Simulation summary

[LDA] MgGa2SiN4 (Pmm2): formation energy = -1.0 eV atom⁻¹
[PBEsol] Ti3Mo4 (R3m): intrinsic resistivity at 300 K = 37 micro-ohm cm
[HSE06] ZrPt2Ni (P4/mmm): calculated VBM–CBM gap = 0.0 eV
[LDA] In4BSb5 (Imm2) (remark: doubtful: it includes the strain energy of another functional's geometry): formation energy = 0.1 eV atom⁻¹
[PBEsol] AgPt (P4/nmm): K0 = 187 GPa
[r2SCAN+D3(BJ)] PtO2 (P63mc), -1% (0001) biaxial strain: relative change in the (0001) interplanar spacing = 1.254 %
[r2SCAN] Zr2InN MAX phase, +0.75% (0001) biaxial strain: relative change in the (0001) interplanar spacing = -0.621 %
[PBEsol] MgZn2Se3 (Cmc21): lowest q = 0 optical phonon frequency ν_opt (minus sign if imaginary) = 50.91 cm⁻¹, average electronic part of the relative permittivity = 6.268, n_avg (long-wavelength limit, mean over directions) = 2.504
[MACE-MPA-0 (machine-learned potential)] ScAlPAs (P3m1): stiffness matrix element C44 = 9.98 GPa, VRH Poisson's ratio = 0.393, speed of sound (longitudinal, polycrystalline) = 5.405 km/s, isotropic aggregate VS = 2.273 km/s, Debye temperature from elastic wave velocities = 262.0 K
[r2SCAN+rVV10] AlInGaBAs4 (Pm) (remark: doubtful): hole conductivity effective mass (directional harmonic mean) = 0.153 m₀
[PBE0] MgCuF4 (P21/c): net spin moment = 0.2 μB per atom
[PBEsol] LaZnGa (Imm2): formation energy = -0.5 eV atom⁻¹
[HSE06] In4AlP4Sb (Imm2), -0.75% uniaxial strain parallel to [010] (remark: without LO-TO splitting): highest-frequency Γ mode without LO–TO splitting = 403 cm⁻¹
[PBEsol] K2CdHgSb2 (P-6m2) (remark: without LO-TO splitting): highest-frequency Γ mode without LO–TO splitting = 166 cm⁻¹
[WC] NiAs-type MgSe, +3% (0001) biaxial strain: strain energy = 15.73 meV/atom, average in-plane normal stress (+ tensile, − compressive) = 3.979 GPa
[rev-vdW-DF2] ZrRh2Ag (P4/mmm): formation energy = -0.5 eV atom⁻¹